Crystal	Case	Theory	Remark	Frozen-geometry removal energy E_rem of neutral HF [eV]
α-cristobalite SiO2(101) with 4.9 single silanols per nm², then modified (added HF: 3.7 per nm²)	recoil ejection of HF from the surface, kick along the outward normal to the group HF as a whole, which has no covalent bonds to the surface and whose F lies 0.45 Å below the highest atom, 1.63 nm² cell at 0 K	HSE06 on r2SCAN geometries	not checked against measurements	1.23